polar orthorhombic (Pca21) ZrO2 with Ca on 3.12% of the cation sites and Nb on 6.25% of the cation sites (stress-free, one quasi-random Zr29Nb2CaO64 cell) was studied in GGA-PBEsol (remark: not checked against measurements), where its unit-cell dimension a equals 5.257 Å, its unit-cell edge b equals 5.046 Å and its c equals 5.071 Å.
A C_{O} center in α-quartz O2Si (space group P3_221) (charge -1, C1 symmetry, atom: the defect's C, with 2 Si as neighbours) was studied in PBEsol at r²SCAN's lattice, where its ωE (stiffest axis, all other atoms clamped) equals 993 cm-1.
Within rev-vdW-DF2//r²SCAN+rVV10, N2O adsorbed on bare Si(100), with buckled dimers (p(2×2)) (coverage 0.85 per nm², intact) (remark: the same calculation in r2SCAN+rVV10 missed its lab check; at best metastable, as a reacted form is lower in r2SCAN+rVV10) is found to have an electronic adsorption energy ΔE_ads, exothermic negative of -0.99 eV.
The reaction Ru(dmpd)2 → C14H21Ru* + H* (by C-H scission; Ru(dmpd)2 = bis(2,4-dimethylpentadienyl)ruthenium) on a-WO3 with 4.1 OH/nm² (W native oxide model) (1.46 nm² cell) was studied in rev-vdW-DF2//r²SCAN+rVV10 (remark: r2SCAN+rVV10 missed its lab check on barriers; a higher saddle may lie on the way; an unconfirmed saddle; one patch of a glass that a learned potential made), where its barrier height measured from the adsorbed state equals 1.94 eV and its transition-state energy relative to the separated reactants equals 0.91 eV.
Within HSE06 + Boltzmann transport with a constant mean free path, the gallium niobium sulfide GaNb4S8 (space group F-43m) (r2SCAN structure) (remark: not checked against measurements) is found to have a three-axis average of the transverse orbital MR at a field-mean free path product of 100 T nm of 0.82 %, a three-axis average of the transverse orbital MR at a field-mean free path product of 1000 T nm of 27 %, an orbital Δρ∥/ρ0 averaged over three axes at Bℓ = 100 T·nm of 0.11 % and an orbital Δρ∥/ρ0 averaged over three axes at Bℓ = 1000 T·nm of 1.6 %.
Within r²SCAN+rVV10, Al(iPr)3 adsorbed on hydroxylated α-Al2O3(0001), with 15.3 bridging OH per nm² (coverage 0.73 per nm², intact) is found to have a net QTAIM charge of the adsorbate of 0.04 e and a VL shift upon adsorption of 0.89 eV.
K3Au5In (space group Imma) (r2SCAN structure, axes a < c < b) was studied in GGA-PBEsol, where its ⟨vF⟩ equals 5.22 ×10⁵ m/s.
Within rev-vdW-DF2, CH4 on Si-terminated MnP-type RhSi(011), axes b < a < c (remark: this method missed its lab check) is found to have an adsorbate binding energy (negative = attractive) of -0.15 eV.